{"formula": "Al replacing Ga near the interface between pseudomorphic Al0.25Ga0.75N and the GaN(0001) substrate", "case": "1.6 Å into the GaN from interface 2, the N face, (000-1), of GaN against Al0.25Ga0.75N, at a site bonded to 4 N, Fermi level at the VBM of GaN, against fcc Al and α-Ga", "xc": "HISS", "remark": "one site in one model; a hybrid's energy for a metal is a doubtful reference; not checked against measurements", "defect formation energy in charge state 0 [eV]": -1.94}
{"formula": "amorphous indium gallium zinc oxide with an atomic ratio of In:Ga:Zn = 1:1:4", "case": "O atom (bonded to 1 In, 1 Ga and 2 Zn at 2.00 to 2.15 Å), sample 6, generated by quenching, no defect introduced", "xc": "LAK on r2SCAN geometries", "remark": "such values missed their lab check; a learned potential made the glass", "¹⁷O quadrupole coupling constant (C_Q) [MHz]": 2.13}
{"formula": "diamond (C)", "case": "substitutional As dopant neighboring the C self-interstitial, charge -1, Cs symmetry, local vibrational mode: the highest of 5 found about its light atoms, mainly a stretch of C-C", "xc": "r2SCAN", "remark": "the defect has a further local mode, which wasn't calculated", "harmonic isotopic shift Δν relative to ¹²C on ¹³C labeling of the defect's C atom [cm⁻¹]": -42.2, "harmonic isotope shift ν(¹³C) − ν(¹²C) for one C neighbor 1.33 Å from the defect's C [cm⁻¹]": -23.5}
{"formula": "Al(dmap)(CH3)2 adsorbed on Al/Cu-terminated η2-CuAl(001) (axes b < c < a)", "case": "dmap: 1-dimethylamino-2-propoxide", "xc": "rev-vdW-DF2", "remark": "this method missed its lab check on binding energies", "G_ads (harmonic), 10 Pa, 200 °C [eV]": -0.37, "G_ads (harmonic), 10 Pa, 300 °C [eV]": -0.06, "G_ads (harmonic), 10 Pa, 400 °C [eV]": 0.25}
{"formula": "reconstructed clean monoclinic HfO2(001) after replacing O with S at a density of 0.9 per nm²", "case": "recoil ejection of S from the surface, outermost S atom with 3 S-Hf bonds to the surface, recoil along the outward surface normal, 1.06 nm² cell, 0 K", "xc": "HSE06 on r2SCAN geometries", "remark": "not checked against measurements", "unrelaxed removal energy of neutral S (all atoms fixed) [eV]": 7.61}
{"formula": "a single Au adatom at a close-packed step of Al(100)", "xc": "PBEsol", "remark": "the same calculation in r2SCAN+rVV10 missed its lab check on barriers", "activation energy for adatom hopping on the upper terrace [eV]": 0.884, "diffusion barrier for hopping along the lower step edge [eV]": 0.548, "barrier for adatom descent by rolling over the step edge, from the upper-edge site [eV]": 0.918, "Ehrlich–Schwoebel barrier for hopping (step-descent saddle energy minus terrace saddle energy) [eV]": 0.061, "Ea for step descent by exchange (initial state at the upper step edge) [eV]": 0.514, "step-edge (Ehrlich–Schwoebel) barrier for interlayer exchange, descent saddle minus terrace saddle [eV]": -0.343}
{"formula": "Al7BN8", "sg": "Cm", "case": "Ba at the B position, ordered phase of the alloy", "xc": "r2SCAN with HSE06 band edges + a polaron self-interaction correction", "remark": "the host's gap may be too narrow; not converged with the cell's size; this method missed its lab check", "E(0/-1) - E_VBM [eV]": 1.21, "E_CBM - E(0/-1) [eV]": 3.88}
{"formula": "monolayer SiS in the SnS structure", "case": "optimized after seeding polar displacements", "xc": "r2SCAN+rVV10", "remark": "not checked against measurements; another form is lower than the polar one", "a_armchair [angstrom]": 4.727, "lattice constant along the zigzag direction [angstrom]": 3.325, "height difference h between the uppermost and lowermost atomic planes [angstrom]": 2.51, "polar displacement of the metal atoms along the armchair direction [angstrom]": 0.844}
{"formula": "theta-Al2O3", "sg": "C2/m", "case": "F on O's site next to interstitial H, charge +1, spin 1/2, on the O site with 3 Al at a mean 1.83 Å, about C1 symmetry, nucleus: O with 4 Al at 1.77 to 2.00 Å, 2.25 Å from the atom with the most spin", "xc": "r2SCAN on HSE06 geometries", "remark": "this charge is never the stable one", "¹⁷O nuclear quadrupole coupling e²Qq/h [MHz]": -0.77, "spin density integrated over the atom's Voronoi cell [electrons]": 0.034}
{"formula": "WC", "sg": "P-6m2", "case": "isostructural with WC, stretched biaxially to equal strains in the (10-10) plane, thickness free to change", "xc": "PBEsol", "average in-plane true stress at 0.8% biaxial strain [GPa]": 7.12, "average in-plane true stress at 2% biaxial strain [GPa]": 17.1, "average in-plane true stress at 4% biaxial strain [GPa]": 31.6, "average in-plane true stress at 6% biaxial strain [GPa]": 43.7, "average in-plane true stress at 8% biaxial strain [GPa]": 53.5, "average in-plane true stress at 10% biaxial strain [GPa]": 60.9}
{"formula": "gas-phase dissociation Sn(NMe2)2 → Sn(NMe2) + NMe2", "xc": "CCSD(T)//ωB97X-D3(BJ)", "remark": "not checked against measurements", "bond dissociation energy at 0 K [eV]": 2.62}
{"formula": "Hf atom occupying an W site in amorphous W39Si23N38", "case": "mean across local environments, one per site", "xc": "RPBE on r2SCAN geometries", "remark": "not checked against measurements; a learned potential made the glass", "energy of substitution with Hf and W chemical potentials taken from the bulk elements [eV]": -1.74}